{"formula": "Nb3Au(110) on top of NaInSe2(01-12)", "xc": "r2SCAN+rVV10 with HSE06 band edges", "remark": "this method failed a lab check: a barrier's change between two metals on one substrate", "electron barrier [eV]": 0.0399, "hole barrier [eV]": 1.74}